Within r²SCANh, the Eu_Mg^0 defect in EuMg2H6 (P4/mmm, No. 123) (36 atoms per supercell) is found to have a calculated widest gap near the Fermi level of 0.879 eV, a calculated gap between filled and empty levels of 0.879 eV, a net spin moment of the cell of 35 μB and a largest spin moment on one atom of 6.824 μB.
Within hybrid DFT (HSE06), a (001) surface slab of Pt4NiCu4 (about 7 Å thick, orientation given in the ordered crystal's axes, with silver in place of the outermost copper) is found to have a density of states within about 0.2 eV of the Fermi level of 0.516 states/eV per atom.
Within PET-OMAD-S (machine-learned potential), the (110) surface plane of Sc2PdAg (Fm-3m, No. 225) (film thickness 4.7 Å) is found to have a surface energy of 1.14 J/m².
Within r²SCAN+D3(BJ)-ATM, the (101) surface plane of V5S4 (I4/m, No. 87) (film thickness 5.9 Å) is found to have a surface energy of 1.87 J/m².
Sc5Sb3PSe (Cm, No. 8) was studied in PET-OMat-S (machine-learned potential), where its transverse speed of sound in a polycrystal equals 2.852 km/s and its elastic Debye temperature equals 330.9 K.
The (001) surface plane of Mo4AlS8 (I-4m2, No. 119) (film thickness 14.5 Å) was studied in hybrid DFT (HSE06), where its net moment equals 0.08 μB per atom.
Within PET-MAD-S 1.6 (machine-learned potential), BaGa2Se4 (Cccm, No. 66) is found to have a shear modulus (Hill average) of 17.08 GPa, a Young's modulus (Hill average) of 42.93 GPa, a Poisson's ratio (Hill average) of 0.257, a longitudinal speed of sound in a polycrystal of 3.301 km/s, a transverse speed of sound in a polycrystal of 1.887 km/s and an elastic Debye temperature of 202.4 K.
The Mg_Ag defect in TiMo5IrAg (Pmm2, No. 25) (substituted fraction x = 1/4) was studied in DFT (r2SCAN), where its substitution energy equals -0.50 eV.
Al2Cu (P21/m, No. 11) was studied in DFT (r2SCAN), where its lattice constant a equals 4.598 Å, its lattice constant b equals 2.782 Å, its lattice constant c equals 6.655 Å, its density equals 4.585 g/cm³, its mean distance to the nearest neighbour equals 2.595 Å and its β of the conventional cell equals 90.50 °. When Al2Cu (θ, I4/mcm) is measured, the density is 4.36 g/cm³.
Ni5Ru3Si12 (C222, No. 21) was studied in DFT (r2SCAN), where its calculated band gap equals 0.00 eV.
Within DFT (PBEsol), PdAuSnSb (P3m1, No. 156) is found to have an elastic Debye temperature of 203.9 K.
Within DFT (r2SCAN), the Ni_Ga defect in Ga2Al5P7 (Imm2, No. 44) (substituted fraction x = 1/4) is found to have a lattice constant a of 3.874 Å, a lattice constant b of 26.98 Å, a lattice constant c of 5.413 Å, a mean distance from the doped site to its 4 nearest neighbours of 2.242 Å and a change in volume per atom of -1.324 %.
The (110) surface of BaSn2O3 (C2/c) (5.0 Å film) was studied in r²SCAN+D3(BJ), where its ionization potential equals 4.86 eV.
Within DFT (PBEsol), the (11-20) surface plane of Co2Ag3Cu (P3m1, No. 156) (film thickness 8.1 Å) is found to have a work function of 4.33 eV.
The (100) surface of Zr8Au (I4/mmm) (19.1 Å film) was studied in DFT (r2SCAN), where its density of states within about 0.2 eV of the Fermi level equals 1.175 states/eV per atom.
Within SCAN, the Cr_Bi defect in Bi4Ge3O12 (I-43d, No. 220) (substituted fraction x = 1/8) is found to have a net spin moment of the cell of 3 μB and a largest spin moment on one atom of 2.813 μB.